HSE06-D3(BJ)//r2SCAN+rVV10 predicts that the ligand transfer F* + Hhfac → hfac* + HF, which hands hfac to the added Hf atom (originally bonded to 6 F) on HfF4(100) with one added HfF4 unit (1.52 nm² cell) (remark: not checked against measurements) has a relative energy of the most stable bound configuration found, referenced to the separated reactants of -1.22 eV.